DFT results

[PBEsol on HSE06 geometries] rutile TiO2 in P42/mnm, No. 136, titanium-site copper (Cu_{Ti}), charge -2, spin 1/2, about C2h symmetry, nucleus: Ti with 6 O at 1.85 to 2.12 Å, 3.44 Å from the atom with the most spin, mean of 2 alike (remark: not checked against measurements): ⁴⁷Ti quadrupolar coupling constant = -10.9 MHz